Calculated properties

According to r2SCAN, a Zn atom (bonded to 4 O; 3.81 Å from the defect) at interstitial H (charge -1; as a hydroxyl; nearest metals In at 2.7 Å, Zn at 2.7 Å, Ga at 2.8 Å, Zn at 2.8 Å and Zn at 3.3 Å) in a-In–Ga–Zn–O with cation ratio In:Ga:Zn = 5:1:6 (remark: such values missed their lab check; a learned potential made the glass; it may ionize in a larger cell; metals trap two of the electrons, and in HSE06 such forms are almost never as stable as charge +1) has a ⁶⁷Zn NMR quadrupolar coupling parameter C_Q of 16.1 MHz and an EFG asymmetry parameter η of 0.23.
At the r2SCAN+rVV10 level, the band of the antisymmetric deformation of CH3 bonded to Si (4 modes per cell) at the reacting site after the step O-H* + SiMe3(NEt2) → O-SiMe2(NEt2)* + CH4 on α-cristobalite SiO2(101) surface with 4.9 single silanol groups per nm² (supercell cross-section 1.6 nm²) (remark: such values missed their lab check in r2SCAN+rVV10; the product may have lower forms) shows a harmonic band position averaged over modes with intensities as weights of 1448 1/cm and a harmonic band position after H → D exchange of 1043 1/cm.
According to r2SCAN on r2SCAN+rVV10 geometries, a Si atom (in C3H9Si; bonded to 3 C, and to O of the surface) of reacted SiHMe3 (split into C3H9Si (on Hf and O) and H (on Hf)) on clean (001) face of HfO2 in the monoclinic phase (0.95 nm⁻² coverage) (remark: the surface is metastable, as it has a lower form; other products may be lower) has a Bader charge on Si in the ground state of 2.89 e, a QTAIM charge of Si in the presence of the core hole, including the hole's charge of 2.20 e and an adsorbate Bader electron gain in the core-hole state (overstates charge transfer) of 0.26.
According to rev-vdW-DF2, a ZrSe2-supported ZrSSe layer (Se-Zr-S upward) in AbC AcB registry (sites labeled bottom to top, uppercase for anions and lowercase for cations, strained to the same lattice parameter) (remark: not checked against measurements) has a vacuum-aligned VBM (upper-side vacuum) of -5.553 eV and a vacuum-aligned CBM (top-side vacuum reference) of -5.298 eV.
At the HSE06 on r2SCAN geometries level, an In atom (bonded to 6 O; 3.95 Å from the defect) at an O vacancy with one H 2.5 Å away (charge -1; as H on metal; the missing O was bonded to 2 In, 1 Ga and 1 Zn; the metals nearest to the vacant site are In at 1.8 Å, In at 1.9 Å, In at 2.7 Å, In at 3.3 Å and Ga at 3.6 Å) in a-In–Ga–Zn–O with cation ratio In:Ga:Zn = 5:1:3 (remark: such values missed their lab check, which had only other elements; a learned potential made the glass; it may ionize in a larger cell; metals trap two of the electrons, and in HSE06 such forms are almost never as stable as charge +1) shows a ¹¹⁵In quadrupolar coupling constant C_Q of -243 MHz.
At the r2SCAN level, interstitial Ir in amorphous La2O3 (q = 0, average of the lowest-energy sites of the cells) (remark: this method missed its lab check; a learned potential made the glass; charge or spin leaves the guest in some cells) shows a distance between Ir and the closest atom of 1.98 Å.
At the r2SCAN level, a defect pair of titanium incorporated on the zirconium sublattice and calcium incorporated on the zirconium sublattice in monoclinic ZrO2 (energetically preferred configuration in each charge state) (remark: the pair may not be bound; the supercell may bias an open shell's anisotropy; not checked against measurements) shows a ∂E^f/∂ε_biax, (001) plane, tensile ε > 0, q = -3, E_F = VBM of -177 meV/% and a first derivative of the defect formation energy with respect to tensile strain, [100] uniaxial stress, q = -3, Fermi level pinned at the top of the valence band of -151 meV/%.
According to PBEsol at r2SCAN's lattice, N on O's site next to a vacancy of Y in cubic Y2O3 (space group Ia-3) (charge +4, C1 symmetry) has an interatomic distance d_N–O from the defect N, averaged over 3 adjacent O atoms of 1.260 Å.
According to HSE06, the argon interstitial in ordered inverse spinel Zn2SnO4 (space group P4122, #91) (remark: the carriers may be the host's own; a lower state may be missing; the guest may have taken a host atom's site; the host's gap may be too narrow; this method missed its lab check) has a (2+/0) level relative to the valence band maximum of 1.69 eV and a (2+/0) level's depth below the conduction band minimum of 1.62 eV.
At the HSE06 on r2SCAN+rVV10 geometries level, wurtzite Al0.75Sc0.25N co-doped with Be on 8.33% of cation sites and O on 8.33% of anion sites (fully relaxed, single Al32Sc12Be4N44O4 SQS) (remark: this method missed its lab check) shows a calculated bandgap (counting any defect levels) of 4.77 eV.
At the LAK on r2SCAN geometries level, an O atom (bonded to 2 In and 1 Ga at 1.84 to 2.21 Å) in a-In–Ga–Zn–O with cation ratio In:Ga:Zn = 1:4:1 (undefected host, quenched structure no. 6) (remark: such values missed their lab check; a learned potential made the glass) shows an oxygen-17 quadrupolar coupling C_Q of 4.37 MHz.
At the transition-state theory with Eckart tunneling on r2SCAN-D4//ωB97X-D3(BJ) level, the oxidative addition IrH(CO)3(g) + SiH2Cl2(g) → IrH(SiH2Cl)Cl(CO)3(g) (remark: the same calculation in ωB97M-V missed its lab check on rates; may be far slower at low pressure) shows a log10 of the high-pressure-limit rate constant (cm³ molecule⁻¹ s⁻¹) at 100 °C of -22.8, a log10 of the high-pressure-limit rate constant (cm³ molecule⁻¹ s⁻¹) at 200 °C of -21.3, a log10 of the high-pressure-limit rate constant (cm³ molecule⁻¹ s⁻¹) at 300 °C of -20.3 and a log10 of the high-pressure-limit rate constant (cm³ molecule⁻¹ s⁻¹) at 400 °C of -19.6.
According to HSE06 on r2SCAN+rVV10 geometries, monolayer GaS on a polar monolayer of CuBiP2S6 (√3×√3 on 1×1 cells, rotated by 30°, the polar layer strained to fit, the polar layer's dipole towards GaS, which lies on its side with the Cu) (remark: not checked against measurements) has a valence band maximum relative to the vacuum above (at 0.47 of the way from Γ to M in the supercell's folded zone) of -6.346 eV, a layer-projected weight of the valence band maximum (VBM) on layer 1 from the bottom of 91 %, a layer-projected weight of the valence band maximum (VBM) on layer 2 from the bottom of 9 %, a conduction band minimum at M of the folded supercell zone, referenced to the vacuum above of -3.589 eV, a fraction of the CBM state localized on layer 1 from the bottom of 5 % and a fraction of the CBM state localized on layer 2 from the bottom of 95 %.
According to optB88-vdW//rev-vdW-DF2, Ti(N(CH3)2)2Cl2 adsorbed on Al-terminated γ-TiAl(110) precovered with 6.6 H per nm² (cell cross-section 1.37 nm^2) (remark: the same calculation in rev-vdW-DF2 missed its lab check on clean surfaces; the layer rearranges into a lower form than its reference) has a chemisorption or physisorption energy (negative if bound) of -2.72 eV and a ΔΔE_ads vs. clean surface (positive = weaker binding) of -0.31 eV.
According to HSE06 (relaxed in HSE06), F_O in amorphous Ga-Zn oxide (Ga:Zn = 1:5) (O site with Ga–O = 1.87 Å and Zn–O = 2.02, 2.03, 2.12 Å before defect formation, E_F = E_CBM, chemical potentials from ½F2 and ½O2) (remark: a learned potential made the glass; not checked against measurements; one site in one model; includes a lasting rearrangement of the glass) has an energy of formation for charge state +1 of -0.97 eV.
At the HSE06 level, a defect pair of a carbon-site vacancy and germanium incorporated on the silicon sublattice in 4H-SiC (space group P63mc, #186) (hexagonal Si site plus cubic (k) C site, M(q = +2) = 0 μ_B, M(q = +1) = 1 μ_B) (remark: the carrier changes its orbital on the way; such barriers missed their lab check, and real ones can be far lower) shows a Marcus barrier for conduction-band electron capture by the +2 charge state of 0.38 eV, an E_b,p (classical, CC diagram, q = +1 before capture) of 0.48 eV and an activation barrier for capture of a hole at charge +1, Marcus model of 0.53 eV.